NbZrN2 (P-6m2, #187) / HSE06 (remark: doubtful) / Fermi velocity averaged over the Fermi surface: 5.297 10⁵ m/s
L12 Cu3Au (Pm-3m, #221) / LDA (remark: doubtful) / Fermi velocity averaged over the Fermi surface: 8.614 10⁵ m/s